DFT results

At the hybrid DFT (HSE06) level, a Ti substitutional on Si in zirconium orthosilicate (space group I4<sub>1</sub>/amd) shows a distance from the Ti atom to its nearest neighbour, O (charge +2) of 1.76 Å, a displacement of the Ti atom from the lattice site (charge +2) of 1.03 Å, a distance from the Ti atom to its nearest neighbour, O (charge 0) of 1.77 Å, a displacement of the Ti atom from the lattice site (charge 0) of 0.00 Å, a distance from the Ti atom to its nearest neighbour, O (charge -1) of 1.85 Å and a displacement of the Ti atom from the lattice site (charge -1) of 0.00 Å.